DFT results

theta-Al2O3, substitutional magnesium on the aluminum site neighboring substitutional fluorine on the oxygen site, in its lowest form at each charge
functional: HSE06
remark: the supercell may bias an open shell's anisotropy; not checked against measurements
ΔEf (q = +1, EF = E_VBM) at a hydrostatic volume change ΔV/V0 = -1.5%: 130 meV
ΔEf (q = +1, EF = E_VBM) at a hydrostatic volume change ΔV/V0 = +1.5%: -133 meV
formation enthalpy change of the defect in charge state +1 with -2% equibiaxial strain in the (001) plane, Fermi energy at the valence-band edge: 267 meV
formation enthalpy change of the defect in charge state +1 with +2% equibiaxial strain in the (001) plane, Fermi energy at the valence-band edge: -285 meV
formation energy change ΔE_form at the VBM for defect charge +1 (uniaxial stress ∥ [100], -1% strain): 23 meV
formation energy change ΔE_form at the VBM for defect charge +1 (uniaxial stress ∥ [100], +1% strain): -24 meV

cubic BN (F-43m, no. 216), substitutional silicon on the boron site neighboring substitutional oxygen on the nitrogen site, in its lowest form at each charge
functional: HSE06
remark: not checked against measurements
formation energy relative to the unstrained crystal at -1.5% hydrostatic volume strain, defect charge 0: 343 meV
formation energy relative to the unstrained crystal at +1.5% hydrostatic volume strain, defect charge 0: -336 meV
formation energy relative to the unstrained crystal at -2% biaxial strain in the (001) plane, most stable orientation, defect charge 0: 214 meV
formation energy relative to the unstrained crystal at +2% biaxial strain in the (001) plane, most stable orientation, defect charge 0: -921 meV
strain-induced shift in formation energy for the lowest-energy defect orientation, uniaxial stress along [110], -1% strain, q = 0: -14 meV
strain-induced shift in formation energy for the lowest-energy defect orientation, uniaxial stress along [110], +1% strain, q = 0: -312 meV

monoclinic ZrO2, substitutional tantalum on the zirconium site neighboring substitutional scandium on the zirconium site, in its lowest form at each charge
functional: HSE06
remark: the supercell may bias an open shell's anisotropy; not checked against measurements
ΔEf (q = +1, EF = E_VBM) at a hydrostatic volume change ΔV/V0 = -1.5%: -94 meV
ΔEf (q = +1, EF = E_VBM) at a hydrostatic volume change ΔV/V0 = +1.5%: 75 meV
formation enthalpy change of the defect in charge state +1 with -2% equibiaxial strain in the (001) plane, Fermi energy at the valence-band edge: -222 meV
formation enthalpy change of the defect in charge state +1 with +2% equibiaxial strain in the (001) plane, Fermi energy at the valence-band edge: 138 meV
formation energy change ΔE_form at the VBM for defect charge +1 (uniaxial stress ∥ [100], -1% strain): -40 meV
formation energy change ΔE_form at the VBM for defect charge +1 (uniaxial stress ∥ [100], +1% strain): 35 meV

wurtzite ZnO, substitutional gallium on the zinc site neighboring substitutional copper on the zinc site, in its lowest form at each charge
functional: HSE06
remark: not checked against measurements
ΔEf (q = +1, EF = E_VBM) at a hydrostatic volume change ΔV/V0 = -1.5%: 9 meV
ΔEf (q = +1, EF = E_VBM) at a hydrostatic volume change ΔV/V0 = +1.5%: -10 meV
formation enthalpy change of the defect in charge state +1 with -2% equibiaxial strain in the (001) plane, Fermi energy at the valence-band edge: 95 meV
formation enthalpy change of the defect in charge state +1 with +2% equibiaxial strain in the (001) plane, Fermi energy at the valence-band edge: -100 meV
formation enthalpy change of the defect in charge state +1 with uniaxial loading along [100] to -1% strain, preferred orientation, Fermi energy at the valence-band edge: 23 meV
formation enthalpy change of the defect in charge state +1 with uniaxial loading along [100] to +1% strain, preferred orientation, Fermi energy at the valence-band edge: -9 meV

zincblende GaAs (F-43m, no. 216), substitutional zinc on the gallium site neighboring substitutional nitrogen on the arsenic site, in its lowest form at each charge
functional: HSE06
ΔEf (q = -1, EF = E_VBM) at a hydrostatic volume change ΔV/V0 = -1.5%: -210 meV
ΔEf (q = -1, EF = E_VBM) at a hydrostatic volume change ΔV/V0 = +1.5%: 200 meV
ΔEf at -2% biaxial strain in the (001) plane, lowest-energy defect orientation, q = -1, EF = E_VBM: -417 meV
ΔEf at +2% biaxial strain in the (001) plane, lowest-energy defect orientation, q = -1, EF = E_VBM: 156 meV
formation enthalpy change of the defect in charge state -1 with uniaxial loading along [110] to -1% strain, preferred orientation, Fermi energy at the valence-band edge: -144 meV
formation enthalpy change of the defect in charge state -1 with uniaxial loading along [110] to +1% strain, preferred orientation, Fermi energy at the valence-band edge: 36 meV

HfSiO4 (I41/amd), B on Si's site next to Si on Hf's site, in its lowest form at each charge
functional: HSE06
remark: the pair may not be bound; not checked against measurements
ΔEf (q = -3, EF = E_VBM) at a hydrostatic volume change ΔV/V0 = -1.5%: 116 meV
ΔEf (q = -3, EF = E_VBM) at a hydrostatic volume change ΔV/V0 = +1.5%: -148 meV
formation enthalpy change of the defect in charge state -3 with -2% equibiaxial strain in the (001) plane, Fermi energy at the valence-band edge: 166 meV
formation enthalpy change of the defect in charge state -3 with +2% equibiaxial strain in the (001) plane, Fermi energy at the valence-band edge: -364 meV
formation enthalpy change of the defect in charge state -3 with uniaxial loading along [100] to -1% strain, preferred orientation, Fermi energy at the valence-band edge: 46 meV
formation enthalpy change of the defect in charge state -3 with uniaxial loading along [100] to +1% strain, preferred orientation, Fermi energy at the valence-band edge: -79 meV

cubic C (Fd-3m, no. 227), substitutional beryllium atom neighboring a substitutional boron atom, in its lowest form at each charge
functional: HSE06
formation energy relative to the unstrained crystal at -1.5% hydrostatic volume strain, defect charge 0: 267 meV
formation energy relative to the unstrained crystal at +1.5% hydrostatic volume strain, defect charge 0: -267 meV
formation energy relative to the unstrained crystal at -2% biaxial strain in the (001) plane, most stable orientation, defect charge 0: 456 meV
formation energy relative to the unstrained crystal at +2% biaxial strain in the (001) plane, most stable orientation, defect charge 0: -748 meV
strain-induced shift in formation energy for the lowest-energy defect orientation, uniaxial stress along [110], -1% strain, q = 0: 88 meV
strain-induced shift in formation energy for the lowest-energy defect orientation, uniaxial stress along [110], +1% strain, q = 0: -247 meV

rhombohedral LaAlO3, substitutional cobalt on the aluminum site, in its lowest form at each charge
functional: HSE06
remark: rough, as the host's stress is far from linear; the supercell may bias an open shell's anisotropy; a doubtful electronic state; not checked against measurements
ΔEf (q = +1, EF = E_VBM) at a hydrostatic volume change ΔV/V0 = -1.5%: -20 meV
ΔEf (q = +1, EF = E_VBM) at a hydrostatic volume change ΔV/V0 = +1.5%: 1 meV
formation enthalpy change of the defect in charge state +1 with +2% equibiaxial strain in the (001) plane, Fermi energy at the valence-band edge: 68 meV
formation energy change ΔE_form at the VBM for defect charge +1 (uniaxial stress ∥ [100], -1% strain): 67 meV
formation energy change ΔE_form at the VBM for defect charge +1 (uniaxial stress ∥ [100], +1% strain): 24 meV

cubic Sc2O3 (Ia-3), Al on Sc's site next to a vacancy of Sc, in its lowest form at each charge
functional: HSE06
remark: the pair may not be bound; not checked against measurements
ΔEf (q = -3, EF = E_VBM) at a hydrostatic volume change ΔV/V0 = -1.5%: 35 meV
ΔEf (q = -3, EF = E_VBM) at a hydrostatic volume change ΔV/V0 = +1.5%: -52 meV
ΔEf at -2% biaxial strain in the (001) plane, lowest-energy defect orientation, q = -3, EF = E_VBM: -214 meV
ΔEf at +2% biaxial strain in the (001) plane, lowest-energy defect orientation, q = -3, EF = E_VBM: -431 meV
formation enthalpy change of the defect in charge state -3 with uniaxial loading along [110] to -1% strain, preferred orientation, Fermi energy at the valence-band edge: -85 meV
formation enthalpy change of the defect in charge state -3 with uniaxial loading along [110] to +1% strain, preferred orientation, Fermi energy at the valence-band edge: -123 meV

zircon (ZrSiO4), substitutional nitrogen on the oxygen site neighboring substitutional nitrogen on the oxygen site, in its lowest form at each charge
functional: HSE06
remark: the pair may not be bound; not checked against measurements
ΔEf (q = -2, EF = E_VBM) at a hydrostatic volume change ΔV/V0 = -1.5%: 162 meV
ΔEf (q = -2, EF = E_VBM) at a hydrostatic volume change ΔV/V0 = +1.5%: -166 meV
formation enthalpy change of the defect in charge state -2 with -2% equibiaxial strain in the (001) plane, Fermi energy at the valence-band edge: 207 meV
formation enthalpy change of the defect in charge state -2 with +2% equibiaxial strain in the (001) plane, Fermi energy at the valence-band edge: -224 meV
formation enthalpy change of the defect in charge state -2 with uniaxial loading along [100] to -1% strain, preferred orientation, Fermi energy at the valence-band edge: 48 meV
formation enthalpy change of the defect in charge state -2 with uniaxial loading along [100] to +1% strain, preferred orientation, Fermi energy at the valence-band edge: -52 meV

polar orthorhombic HfO2 (Pca21, no. 29), oxygen vacancy neighboring substitutional lanthanum on the hafnium site, in its lowest form at each charge
functional: HSE06
remark: not checked against measurements
ΔEf (q = +1, EF = E_VBM) at a hydrostatic volume change ΔV/V0 = -1.5%: 173 meV
ΔEf (q = +1, EF = E_VBM) at a hydrostatic volume change ΔV/V0 = +1.5%: -184 meV
formation enthalpy change of the defect in charge state +1 with -2% equibiaxial strain in the (001) plane, Fermi energy at the valence-band edge: 225 meV
formation enthalpy change of the defect in charge state +1 with +2% equibiaxial strain in the (001) plane, Fermi energy at the valence-band edge: -281 meV
formation energy change ΔE_form at the VBM for defect charge +1 (uniaxial stress ∥ [100], -1% strain): 74 meV
formation energy change ΔE_form at the VBM for defect charge +1 (uniaxial stress ∥ [100], +1% strain): -78 meV

wurtzite AlN (P63mc, no. 186), substitutional scandium on the aluminum site neighboring substitutional carbon on the nitrogen site, in its lowest form at each charge
functional: HSE06
remark: the pair may not be bound; not checked against measurements
ΔEf (q = -1, EF = E_VBM) at a hydrostatic volume change ΔV/V0 = -1.5%: 217 meV
ΔEf (q = -1, EF = E_VBM) at a hydrostatic volume change ΔV/V0 = +1.5%: -213 meV
formation enthalpy change of the defect in charge state -1 with -2% equibiaxial strain in the (001) plane, Fermi energy at the valence-band edge: 800 meV
formation enthalpy change of the defect in charge state -1 with +2% equibiaxial strain in the (001) plane, Fermi energy at the valence-band edge: -810 meV
formation enthalpy change of the defect in charge state -1 with uniaxial loading along [100] to -1% strain, preferred orientation, Fermi energy at the valence-band edge: 145 meV
formation enthalpy change of the defect in charge state -1 with uniaxial loading along [100] to +1% strain, preferred orientation, Fermi energy at the valence-band edge: -148 meV

zinc-blende AlAs (F-43m), Te on As's site next to a vacancy of As, in its lowest form at each charge
functional: HSE06
remark: the pair may not be bound; not checked against measurements
ΔEf (q = +2, EF = E_VBM) at a hydrostatic volume change ΔV/V0 = -1.5%: 18 meV
ΔEf (q = +2, EF = E_VBM) at a hydrostatic volume change ΔV/V0 = +1.5%: -32 meV
ΔEf at -2% biaxial strain in the (001) plane, lowest-energy defect orientation, q = +2, EF = E_VBM: 58 meV
ΔEf at +2% biaxial strain in the (001) plane, lowest-energy defect orientation, q = +2, EF = E_VBM: 134 meV
formation enthalpy change of the defect in charge state +2 with uniaxial loading along [110] to -1% strain, preferred orientation, Fermi energy at the valence-band edge: 65 meV
formation enthalpy change of the defect in charge state +2 with uniaxial loading along [110] to +1% strain, preferred orientation, Fermi energy at the valence-band edge: 26 meV

zincblende InP, substitutional rhodium on the indium site, in its lowest form at each charge
functional: HSE06
ΔEf (q = -1, EF = E_VBM) at a hydrostatic volume change ΔV/V0 = -1.5%: -93 meV
ΔEf (q = -1, EF = E_VBM) at a hydrostatic volume change ΔV/V0 = +1.5%: 88 meV
ΔEf at -2% biaxial strain in the (001) plane, lowest-energy defect orientation, q = -1, EF = E_VBM: -192 meV
ΔEf at +2% biaxial strain in the (001) plane, lowest-energy defect orientation, q = -1, EF = E_VBM: -19 meV
formation enthalpy change of the defect in charge state -1 with uniaxial loading along [110] to -1% strain, preferred orientation, Fermi energy at the valence-band edge: -80 meV
formation enthalpy change of the defect in charge state -1 with uniaxial loading along [110] to +1% strain, preferred orientation, Fermi energy at the valence-band edge: -5 meV

β-Ga2O3 (C2/m), Ca on Ga's site next to Hf on Ga's site, in its lowest form at each charge
functional: HSE06
remark: the supercell may bias an open shell's anisotropy; not checked against measurements
ΔEf (q = +1, EF = E_VBM) at a hydrostatic volume change ΔV/V0 = -1.5%: 347 meV
ΔEf (q = +1, EF = E_VBM) at a hydrostatic volume change ΔV/V0 = +1.5%: -360 meV
formation enthalpy change of the defect in charge state +1 with +2% equibiaxial strain in the (001) plane, Fermi energy at the valence-band edge: -602 meV
formation energy change ΔE_form at the VBM for defect charge +1 (uniaxial stress ∥ [100], -1% strain): 74 meV
formation energy change ΔE_form at the VBM for defect charge +1 (uniaxial stress ∥ [100], +1% strain): -70 meV

wurtzite GaN (P63mc), F on N's site next to S on N's site, in its lowest form at each charge
functional: HSE06
remark: the pair may not be bound; not checked against measurements
ΔEf (q = +3, EF = E_VBM) at a hydrostatic volume change ΔV/V0 = -1.5%: 385 meV
ΔEf (q = +3, EF = E_VBM) at a hydrostatic volume change ΔV/V0 = +1.5%: -378 meV
formation enthalpy change of the defect in charge state +3 with -2% equibiaxial strain in the (001) plane, Fermi energy at the valence-band edge: 1010 meV
formation enthalpy change of the defect in charge state +3 with +2% equibiaxial strain in the (001) plane, Fermi energy at the valence-band edge: -594 meV
formation enthalpy change of the defect in charge state +3 with uniaxial loading along [100] to -1% strain, preferred orientation, Fermi energy at the valence-band edge: 278 meV
formation enthalpy change of the defect in charge state +3 with uniaxial loading along [100] to +1% strain, preferred orientation, Fermi energy at the valence-band edge: -68 meV